formula	case	method	remark	vertical ionization energy from occupied level 10 (counted from the HOMO, degenerate levels as one) [eV]	vertical ionization energy from occupied level 11 (counted from the HOMO, degenerate levels as one) [eV]
gaseous Si(SiCl3)Cl	name: chloro(trichlorosilyl)silicon	G0W0@ωB97X-D3(BJ)//ωB97X-D3(BJ)	not checked against measurements	25.5	26.4